Calculated properties

* tetragonal K3PtF7 (#127): DFT (r2SCAN) electron density-of-states effective mass 17 m0, effective DOS N_c (T = 300 K) 1.8e+21 cm⁻³, energy offset of the second conduction band from the first 0.00 eV, effective hole mass 14 m0, density-of-states mass m_d* for holes 21 m0, N_v at 300 K 2.3e+21 cm⁻³
* trigonal Nb3SCl7 (#156): r²SCAN+rVV10 electron density-of-states effective mass 5.8 m0, effective DOS N_c (T = 300 K) 3.5e+20 cm⁻³, energy offset of the second conduction band from the first 0.68 eV, effective hole mass 8.0 m0, density-of-states mass m_d* for holes 11 m0, N_v at 300 K 8.7e+20 cm⁻³
* trigonal PrCrTeO6 (#163): r²SCAN+U electron density-of-states effective mass 0.82 m0, effective DOS N_c (T = 300 K) 1.9e+19 cm⁻³, energy of the next same-spin conduction band above the lowest conduction band 0.05 eV, effective hole mass 7.4 m0, density-of-states mass m_d* for holes 7.5 m0, N_v at 300 K 5.2e+20 cm⁻³
* rhombohedral RbCrTe2 (#160): r²SCAN+rVV10 electron density-of-states effective mass 0.84 m0, effective DOS N_c (T = 300 K) 1.9e+19 cm⁻³, energy of the next same-spin conduction band above the lowest conduction band 0.64 eV, separation between the spin-up and spin-down conduction band minima 0.98 eV, effective hole mass 0.89 m0, density-of-states mass m_d* for holes 1.8 m0
* monoclinic C3H18ClLaNO13P3 (#9): r²SCAN+rVV10 electron density-of-states effective mass 14 m0, effective DOS N_c (T = 300 K) 1.3e+21 cm⁻³, energy offset of the second conduction band from the first 0.00 eV, effective hole mass 11 m0, hole effective mass parallel to the layers 9.3 m0, density-of-states mass m_d* for holes 7.3 m0
* triclinic PbV2(P2O7)2 (#2): r²SCAN+U electron density-of-states effective mass 14 m0, effective DOS N_c (T = 300 K) 1.3e+21 cm⁻³, energy of the next same-spin conduction band above the lowest conduction band 0.02 eV, separation between the spin-up and spin-down conduction band minima 0.99 eV, effective hole mass 7.0 m0, density-of-states mass m_d* for holes 4.3 m0
* C10H5F3N4S (P-1): r²SCAN+rVV10 electron density-of-states effective mass 5.4 m0, effective DOS N_c (T = 300 K) 3.1e+20 cm⁻³, energy offset of the second conduction band from the first 0.18 eV, effective hole mass 3.8 m0, density-of-states mass m_d* for holes 4.6 m0, N_v at 300 K 2.4e+20 cm⁻³
* monoclinic C5H9Cl4FeN2 (#4): r²SCAN+rVV10 electron density-of-states effective mass 17 m0, effective DOS N_c (T = 300 K) 1.8e+21 cm⁻³, energy of the next same-spin conduction band above the lowest conduction band 0.01 eV, effective hole mass 8.5 m0, density-of-states mass m_d* for holes 9.5 m0, N_v at 300 K 7.4e+20 cm⁻³
* Lu2O2(SO4) (C2/c): DFT (r2SCAN) electron density-of-states effective mass 1.2 m0, effective DOS N_c (T = 300 K) 3.4e+19 cm⁻³, energy offset of the second conduction band from the first 0.07 eV, effective hole mass 2.4 m0, density-of-states mass m_d* for holes 13 m0, N_v at 300 K 1.2e+21 cm⁻³
* C10H24CdCl2N4S2 (P-1): r²SCAN+rVV10 electron density-of-states effective mass 5.0 m0, effective DOS N_c (T = 300 K) 2.8e+20 cm⁻³, energy offset of the second conduction band from the first 0.64 eV, effective hole mass 6.0 m0, density-of-states mass m_d* for holes 7.3 m0, N_v at 300 K 5e+20 cm⁻³
* monoclinic CoC6O2N6H8 (#12): r²SCAN+rVV10 electron density-of-states effective mass 4.1 m0, effective DOS N_c (T = 300 K) 2.1e+20 cm⁻³, energy of the next same-spin conduction band above the lowest conduction band 1.49 eV, separation between the spin-up and spin-down conduction band minima 2.40 eV, effective hole mass 2.8 m0, density-of-states mass m_d* for holes 2.8 m0
* monoclinic C5H8BF3N2 (#11): r²SCAN+rVV10 electron density-of-states effective mass 3.0 m0, effective DOS N_c (T = 300 K) 1.3e+20 cm⁻³, energy offset of the second conduction band from the first 0.53 eV, effective hole mass 3.1 m0, density-of-states mass m_d* for holes 7.4 m0, N_v at 300 K 5.1e+20 cm⁻³
* orthorhombic ScRhO3 (#62): DFT (r2SCAN) electron density-of-states effective mass 6.4 m0, effective DOS N_c (T = 300 K) 4.1e+20 cm⁻³, energy offset of the second conduction band from the first 0.00 eV, effective hole mass 2.3 m0, density-of-states mass m_d* for holes 4.1 m0, N_v at 300 K 2.1e+20 cm⁻³
* orthorhombic GeSe2 (#72): r²SCAN+rVV10 electron density-of-states effective mass 0.48 m0, effective DOS N_c (T = 300 K) 8.4e+18 cm⁻³, energy offset of the second conduction band from the first 2.05 eV, effective hole mass 1.5 m0, density-of-states mass m_d* for holes 2.6 m0, N_v at 300 K 1.1e+20 cm⁻³
* MnAl2TiO6 (R3): r²SCAN+U electron density-of-states effective mass 21 m0, effective DOS N_c (T = 300 K) 2.4e+21 cm⁻³, energy of the next same-spin conduction band above the lowest conduction band 0.00 eV, effective hole mass 7.9 m0, density-of-states mass m_d* for holes 17 m0, N_v at 300 K 1.8e+21 cm⁻³
* trigonal SrBiSbO6 (#163): DFT (r2SCAN) electron density-of-states effective mass 0.50 m0, effective DOS N_c (T = 300 K) 9e+18 cm⁻³, energy offset of the second conduction band from the first 0.46 eV, effective hole mass 5.5 m0, density-of-states mass m_d* for holes 8.3 m0, N_v at 300 K 6e+20 cm⁻³
* tetragonal Bi2Cu2O2TeSe (#99): DFT (r2SCAN) electron density-of-states effective mass 0.41 m0, effective DOS N_c (T = 300 K) 6.7e+18 cm⁻³, energy offset of the second conduction band from the first 0.58 eV, effective hole mass 0.56 m0, density-of-states mass m_d* for holes 4.1 m0, N_v at 300 K 2.1e+20 cm⁻³
* AgPb2BrCl4 (C2/m): r²SCAN+rVV10 electron density-of-states effective mass 1.0 m0, effective DOS N_c (T = 300 K) 2.6e+19 cm⁻³, energy offset of the second conduction band from the first 0.24 eV, effective hole mass 1.8 m0, density-of-states mass m_d* for holes 5.7 m0, N_v at 300 K 3.4e+20 cm⁻³
* NpBr4F (I4/m): r²SCAN+rVV10 electron density-of-states effective mass 6.6 m0, effective DOS N_c (T = 300 K) 4.3e+20 cm⁻³, energy of the next same-spin conduction band above the lowest conduction band 0.00 eV, separation between the spin-up and spin-down conduction band minima 0.73 eV, effective hole mass 3.3 m0, density-of-states mass m_d* for holes 2.8 m0
* K2Sc(CO3)(PO4) (P21/m): DFT (r2SCAN) electron density-of-states effective mass 11 m0, effective DOS N_c (T = 300 K) 9.7e+20 cm⁻³, energy offset of the second conduction band from the first 0.00 eV, effective hole mass 37 m0, density-of-states mass m_d* for holes 18 m0, N_v at 300 K 1.9e+21 cm⁻³
* C3Se2Cl4 (P21/m): r²SCAN+rVV10 electron density-of-states effective mass 4.2 m0, effective DOS N_c (T = 300 K) 2.2e+20 cm⁻³, energy offset of the second conduction band from the first 0.16 eV, effective hole mass 1.4 m0, density-of-states mass m_d* for holes 6.9 m0, N_v at 300 K 4.6e+20 cm⁻³
* Ra2NiNpO6 (Fm-3m): r²SCAN+U electron density-of-states effective mass 8.1 m0, effective DOS N_c (T = 300 K) 5.8e+20 cm⁻³, energy of the next same-spin conduction band above the lowest conduction band 0.00 eV, separation between the spin-up and spin-down conduction band minima 0.21 eV, density-of-states mass m_d* for holes 29 m0, N_v at 300 K 4e+21 cm⁻³
* Co3Fe4(PO4)6 (P-1): r²SCAN+U electron density-of-states effective mass 18 m0, effective DOS N_c (T = 300 K) 1.9e+21 cm⁻³, energy of the next same-spin conduction band above the lowest conduction band 0.13 eV, density-of-states mass m_d* for holes 15 m0, N_v at 300 K 1.4e+21 cm⁻³, energy separation to the next valence band of the same spin 0.15 eV
* Li2ZnN2H2 (Pbcn): DFT (r2SCAN) electron density-of-states effective mass 0.33 m0, effective DOS N_c (T = 300 K) 4.8e+18 cm⁻³, energy offset of the second conduction band from the first 1.46 eV, effective hole mass 0.95 m0, density-of-states mass m_d* for holes 1.0 m0, N_v at 300 K 2.6e+19 cm⁻³
* monoclinic Li4RhHfO6 (#5): DFT (r2SCAN) electron density-of-states effective mass 7.7 m0, effective DOS N_c (T = 300 K) 5.3e+20 cm⁻³, energy of the next same-spin conduction band above the lowest conduction band 2.38 eV, separation between the spin-up and spin-down conduction band minima 2.11 eV, effective hole mass 4.5 m0, density-of-states mass m_d* for holes 4.2 m0
* trigonal Mg2Cd2O3(OH)2 (#164): r²SCAN+rVV10 electron density-of-states effective mass 0.39 m0, effective DOS N_c (T = 300 K) 6e+18 cm⁻³, energy offset of the second conduction band from the first 2.03 eV, effective hole mass 3.0 m0, density-of-states mass m_d* for holes 5.8 m0, N_v at 300 K 3.5e+20 cm⁻³
* Na2RuO4 (P21/c): DFT (r2SCAN) electron density-of-states effective mass 9.7 m0, effective DOS N_c (T = 300 K) 7.6e+20 cm⁻³, energy of the next same-spin conduction band above the lowest conduction band 0.00 eV, density-of-states mass m_d* for holes 20 m0, N_v at 300 K 2.2e+21 cm⁻³, energy separation to the next valence band of the same spin 0.00 eV
* triclinic C18H14BrN3O2S (#2): r²SCAN+rVV10 electron density-of-states effective mass 6.8 m0, effective DOS N_c (T = 300 K) 4.5e+20 cm⁻³, energy offset of the second conduction band from the first 0.01 eV, effective hole mass 6.0 m0, density-of-states mass m_d* for holes 7.1 m0, N_v at 300 K 4.7e+20 cm⁻³
* orthorhombic CsHgScSe3 (#63): r²SCAN+rVV10 electron density-of-states effective mass 1.1 m0, effective DOS N_c (T = 300 K) 3e+19 cm⁻³, energy offset of the second conduction band from the first 0.00 eV, effective hole mass 0.58 m0, density-of-states mass m_d* for holes 1.1 m0, N_v at 300 K 2.9e+19 cm⁻³
* orthorhombic Zn2BeO3 (#44): DFT (r2SCAN) electron density-of-states effective mass 0.31 m0, effective DOS N_c (T = 300 K) 4.4e+18 cm⁻³, effective hole mass 1.3 m0, density-of-states mass m_d* for holes 2.3 m0, N_v at 300 K 8.8e+19 cm⁻³, ΔE(VB1–VB2) 0.11 eV
* monoclinic Sr2CeUO6 (#14): r²SCAN+U electron density-of-states effective mass 2.6 m0, effective DOS N_c (T = 300 K) 1.1e+20 cm⁻³, energy of the next same-spin conduction band above the lowest conduction band 0.00 eV, separation between the spin-up and spin-down conduction band minima 0.14 eV, density-of-states mass m_d* for holes 32 m0, N_v at 300 K 4.5e+21 cm⁻³
* triclinic C12H24MgO2 (#2): r²SCAN+rVV10 electron density-of-states effective mass 4.1 m0, effective DOS N_c (T = 300 K) 2.1e+20 cm⁻³, energy offset of the second conduction band from the first 0.00 eV, effective hole mass 21 m0, density-of-states mass m_d* for holes 11 m0, N_v at 300 K 9.6e+20 cm⁻³